DFT results

| Compound | Symmetry | Case | Theory | Result |
|---|---|---|---|---|
| Fr2NiFeO4 | R-3 | - | r2SCAN+U | incompressibility 67 GPa |
| In2IrO5 | P-1 | no spin | DFT-r2SCAN | V/N 13 Å³/atom |
| GaGeCO6 | Cmce | - | r2SCAN+rVV10 | magnetic moment per atom 0.0 Bohr magnetons per atom |
| SiTeS | Cc | - | r2SCAN+rVV10 | magnetic moment per atom 0.0 Bohr magnetons per atom |
| SrHgSn | F-43m | - | r2SCAN+rVV10 | V/N 30 Å³/atom |
| Cu3GeO5 | P-1 | - | DFT-r2SCAN | crystal density 5.79 g/cm^3; energy relative to the most stable decomposition products 50 meV/atom; energy of cohesion 4.38 eV atom⁻¹ |
| LaSn3Si3 | P4/nmm | - | DFT-r2SCAN | V/N 24 Å³/atom |
| InRhTiO5 | P2_1/c | - | DFT-r2SCAN | energy relative to the most stable decomposition products 29 meV/atom |